clean W(110) surface, reaction Ta(NtBu)(NMe2)3 → C10H26N4Ta* + H* (by C-H scission; Ta(NtBu)(NMe2)3 = (tert-butylimido)tris(dimethylamido)tantalum) at a full inhibitor layer of aniline (bound by aniline → C6H6N* + ½ H2; 2.0 per nm²), 1.48 nm² of surface per supercell / optB88-vdW//r²SCAN+rVV10 (remark: not checked against measurements) / TS energy relative to separated reactants -0.56 eV / transition-state energy relative to the adsorbed state 0.70 eV / E_TS(inhibited) − E_TS(uninhibited), each at its best site 2.71 eV / energy change of reaction from isolated reactants to adsorbed products -1.33 eV
amorphous Al2O3 with 7.2 OH per nm², reaction PH3 → PH2* + H*, 1.11 nm² cell / ωB97M-V//r²SCAN+rVV10 (remark: r2SCAN+rVV10 missed its lab check on barriers; one patch of a glass that a learned potential made; the slab has a lower form) / TS energy relative to separated reactants 2.00 eV
amorphous SiO2 surface with an OH density of 4.1 nm⁻², reaction O-[C4H12NSi]* + Hf(NEtMe)4 → O-Hf(NEtMe)3* + [C4H12NSi]NEtMe (Hf(NEtMe)4 = tetrakis(ethylmethylamido)hafnium) at a full inhibitor layer of bis(dimethylamino)dimethylsilane (bound by SiMe2(NMe2)2 + H* → SiC4H12N* + C2H7N; 2.1 per nm²), less one molecule per cell,, 1.45 nm² of surface per supercell / rev-vdW-DF2//r²SCAN+rVV10 (remark: not checked against measurements; one patch of a glass that a learned potential made; the reference layer relaxed to a lower form; the slab has a lower form) / TS energy relative to separated reactants 1.30 eV / transition-state energy relative to the adsorbed state 2.15 eV / energy change of reaction from isolated reactants to adsorbed products -0.41 eV / ΔE_rxn (separated reactants → separated products) 0.01 eV
clean Ru(0001) surface, reaction Ru(chd)(CO)3 → Ru(chd)(CO)2* + CO* (Ru(chd)(CO)3 = tricarbonyl(1,3-cyclohexadiene)ruthenium) at a full inhibitor layer of trimethoxy(propyl)silane (bound by Si(nPr)(OMe)3 → SiC6H15O3* + ½ H2; 1.9 per nm²), 1.57 nm² of surface per supercell / r²SCAN+rVV10 (remark: not checked against measurements; the inhibitors move aside, over an unknown barrier; the top may be a constrained point on the way into the layer) / TS energy relative to separated reactants 0.57 eV / E_TS(inhibited) − E_TS(uninhibited), each at its best site 4.63 eV
amorphous Si3N4 with 4.3×10¹⁴ cm⁻² NH2 and 4.3×10¹⁴ cm⁻² NH, reaction [C2H2N3]* + Mo(CO)6 → [C2H2N3]Mo(CO)5* + CO at a full inhibitor layer of 1,2,4-triazole (bound by triazole + NH2* → C2H2N3* + NH3; 3.4 per nm²), less one molecule per cell,, 1.16 nm² of surface per supercell / optB88-vdW//r²SCAN+rVV10 (remark: not checked against measurements; its edge-sharing tetrahedra may be unusually reactive; one patch of a glass that a learned potential made; the slab has a lower form) / TS energy relative to separated reactants 0.45 eV / transition-state energy relative to the adsorbed state 1.33 eV / energy change of reaction from isolated reactants to adsorbed products -0.43 eV / ΔE_rxn (separated reactants → separated products) -0.08 eV
clean Cu(111) surface, reaction [C4H9S]* + TaCl5 → Cl* + [C4H9S]TaCl4 at a full inhibitor layer of butanethiol (bound by BuSH → C4H9S* + ½ H2; 6.1 per nm²), 1.48 nm² of surface per supercell / rev-vdW-DF2//r²SCAN+rVV10 (remark: not checked against measurements; the top may be a constrained point on the way into the layer) / TS energy relative to separated reactants 4.24 eV
amorphous HfO2 surface with an OH density of 6.7 nm⁻², reaction O-[C4H12NSi]* + Hf(NEtMe)4 → O-Hf(NEtMe)3* + [C4H12NSi]NEtMe (Hf(NEtMe)4 = tetrakis(ethylmethylamido)hafnium) at a full inhibitor layer of bis(dimethylamino)dimethylsilane (bound by SiMe2(NMe2)2 + H* → SiC4H12N* + C2H7N; 1.7 per nm²), less one molecule per cell,, 1.19 nm² of surface per supercell / optB88-vdW//r²SCAN+rVV10 (remark: not checked against measurements; from a constrained structure, not a true saddle; one patch of a glass that a learned potential made) / TS energy relative to separated reactants -0.38 eV